Simulation summary

With DFT-HSE06, we obtain for a substitutional cobalt impurity at the silicon site in 4H-SiC in P6_3mc (4H polytype, charge -2, spin 3/2, on the hexagonal site of Si, about C3v symmetry, nucleus: Co with 4 C at 2.02 to 2.03 Å, part of the defect and with the most spin) (remark: transition-metal guests' couplings missed their lab check; the orbital term is left out, and may be large) an isotropic ⁵⁹Co hyperfine coupling a of -83.8 MHz and an axial ⁵⁹Co hyperfine coupling b (A∥ = a + 2b) of -1.59 MHz.

Calculations on interstitial cobalt in monoclinic HfO2 (charge +1, spin 1, about Ci symmetry, nucleus: Co with 4 O at 2.00 to 2.04 Å and 2 Hf at 2.48 Å, part of the defect and with the most spin) with PBEsol on HSE06 geometries (remark: transition-metal guests' couplings missed their lab check; the orbital term is left out, and may be large) yield an isotropic ⁵⁹Co hyperfine coupling a of -50.3 MHz and an axial ⁵⁹Co hyperfine coupling b (A∥ = a + 2b) of 46.4 MHz.